Calculated properties

| formula | case | theory | remark | result |
|---|---|---|---|---|
| In and Gd co-doped wurtzite AlN (16.7% and 16.7% of cation sites, respectively) | stress-free, one quasi-random Al32In8Gd8N48 cell | r2SCAN+rVV10 | the same calculation in HSE06 missed its lab check; 4f levels left out | theoretical band gap (counting any defect levels) 2.55 eV |
| dissociation of SiIOC(CH3)(CHC(CH3)(O))* into acac* and SiI* on Si-terminated IrSi(011) (b < a < c setting) | acac: acetylacetonate | RPBE//rev-vdW-DF2 | not checked against measurements; an adsorbate has partly split | reaction energy (each species adsorbed separately) 0.96 eV |
| gas-phase reaction CH3C(O)OH + SiH(OSiH3)3 → H2 + Si(OSiH3)3(OC(O)(CH3)) | second reactant: a molecular model of a hydride; surface modeled: silica | transition-state theory with Eckart tunneling on PW6B95-D3(BJ)//ωB97X-D3(BJ) | not checked against measurements | log10 of the rate constant in cm³ molecule⁻¹ s⁻¹ (100 °C, high-pressure limit) -27.1; log10 of the rate constant in cm³ molecule⁻¹ s⁻¹ (200 °C, high-pressure limit) -24.6; log10 of the rate constant in cm³ molecule⁻¹ s⁻¹ (300 °C, high-pressure limit) -23.0; log10 of the rate constant in cm³ molecule⁻¹ s⁻¹ (400 °C, high-pressure limit) -21.8 |
| In vacancy with 2 added H atoms near the amorphous HfO2/amorphous In3GaZn2O8 interface | 3.2 Å into the amorphous In3GaZn2O8 from interface 1 | HSE06 | one site in one model; includes a wider rearrangement of the stack; not checked against measurements | binding energy (positive if bound) relative to 2 free H atoms (charge 0 before and after) 8.31 eV |
| methylated a-SiO2 (SiOCH model) with 2.8 Si-CH3 and 1.4 OH per nm² | tetrakis(dimethylamido)hafnium adsorbed, 1.45 nm² cell | r2SCAN+rVV10 | one patch of a glass that a learned potential made; the slab may have a lower form | shortest distance from the molecule's Hf to the surface's O 2.18 Å; shortest distance from the molecule's N to the surface's Si 1.95 Å; elongation of the molecule's most stretched Hf-N bond on adsorption 14 %; net Bader charge of the adsorbed molecule 0.03 e |
| C atom adsorbed on the Co/Si-terminated (110) surface of CoSi2 | - | rev-vdW-DF2 | this method missed its lab check | formation energy (against CH4(g) and H2(g)) 2.22 eV |
| amorphous In3GaZn2O8 capped with amorphous Al2O3 | Al atom (bonded to 5 O at 1.77 to 1.96 Å; 5.3 Å into the amorphous Al2O3 from the interface) in a stack | HSE06 ΔSCF | atoms' shifts narrowly missed their lab check; one small model of the interface; the frozen core made Al's shifts 12% off in test molecules | core-level Al 2p binding-energy shift (relative to the mean line inside the amorphous Al2O3) -0.36 eV |
| TiI4 on the bare (101) surface of anatase TiO2 | coverage 0.86 per nm², intact | r2SCAN+rVV10 | not checked against measurements | adsorption energy (negative if bound) -1.81 eV |